DFT results

r²SCAN run on BAs (F-43m) with Te on 6.25% of the As sites (2.3×10²¹ cm⁻³), periodic array of neutral dopants, at the undoped r2SCAN lattice, no spin-orbit coupling (remark: the same calculation in HSE06 missed its lab check) finished: Fermi energy E_F above the valence-band maximum (VBM) = 1.737 eV, m*_opt (electrons) = 0.407 m0, unscreened Drude plasma energy = 2.78 eV
r²SCAN run on B on Si's site with added H near the interface of pseudomorphic Si0.75Ge0.25 on Si(001), 0.7 angstroms inside the silicon from interface 1 (remark: one site in one model; not checked against measurements) finished: binding energy (positive if bound) relative to interstitial H 6.8 Å into the Si (Fermi level at the VBM of Si0.75Ge0.25) = 0.87 eV, binding energy (positive if bound) relative to interstitial H 6.8 Å into the Si (Fermi level at mid-gap of Si0.75Ge0.25) = 0.87 eV, binding energy (positive if bound) relative to interstitial H 6.8 Å into the Si (Fermi level at the CBM of Si0.75Ge0.25) = 0.34 eV